Calculated properties

GGA-PBEsol gives monoclinic Ag4CoCuSn2 in Pm (1/1 SL) a Cu–neighbour distance averaged over the 12 closest atoms of 2.845 Å and a Co–neighbour distance averaged over the 12 closest atoms of 2.858 Å.